At the PET-OMat-S (machine-learned potential) level, the Nb$_{Hf}$ defect in t-hafnium(IV) oxide (1 in 8) shows a substitution energy of 3.9 eV. At the PET-MAD-S 1.6 (machine-learned potential) level, the Si$_{Al}$ defect (site 2 of 3) in GaAl$_{3}$O$_{6}$ (P1) (1 in 9) shows a substitution energy of 2.6 eV. According to PBEsol, the Al$_{Si}$ defect (site 1 of 2) in 6R-calcium disilicide (R$\bar{3}$m) (1 in 16) (remark: doubtful) has a substitution energy of 0.4 eV. According to PBEsol, the O$_{N}$ defect (site 1 of 2) in beta-trisilicon tetranitride (1 in 16) has a substitution energy of 1.0 eV. According to rev-vdW-DF2, the Br$_{S}$ defect (next to 1 Mo and 2 Nb) in NbWMo$_{2}$S$_{8}$ (Pmm2) (1 in 16) has a substitution energy of -0.1 eV. According to PET-MAD-S 1.6+D3(BJ) (machine-learned potential), the Te$_{As}$ defect (site 3 of 3) in In$_{6}$PAs$_{5}$ (P2) (1 in 10) has a substitution energy of -0.2 eV. According to PBE, the Al$_{Ga}$ defect (site 1 of 2) in In$_{2}$GaN$_{3}$ (P3m1) (1 in 6) (remark: doubtful) has a substitution energy of -1.6 eV. According to r2SCAN+D3(BJ), N substituting for C in a sheet of C (1 in 54) (remark: doubtful) has a substitution energy of 0.5 eV. At the MACE-MPA-0+D3(BJ) (machine-learned potential) level, the Cu$_{Cd}$ defect in NaCdSb (Pnma) (1 in 8) shows a substitution energy of 0.5 eV. According to rVV10, Ba substituting for La in LaPd2Ge2 (I4/mmm) (1 in 5) (remark: doubtful: it includes the strain energy of another functional's geometry) has a substitution energy of 1.0 eV. According to SevenNet-l3i5 (machine-learned potential), the C$_{N}$ defect in LiCa$_{3}$MgB$_{3}$N$_{6}$ (R$\bar{3}$m) (1 in 12) has a substitution energy of 3.4 eV. At the PBEsol level, the As$_{Se}$ defect (site 1 of 3) in Al$_{2}$Se$_{3}$ (dialuminum triselenide) (Cc) (1 in 18) shows a substitution energy of 1.9 eV.